First-principles data

Formula, Symmetry, Theory, Estimated lowest Eu²⁺ 4f→5d absorption energy [eV]
monoclinic Sr2MgBr6, P21/c, "r2SCAN+U ΔSCF, scaled to measurement", 3.20
CsBa2Br3Cl2, P21/c, "r2SCAN+U ΔSCF, scaled to measurement", 3.06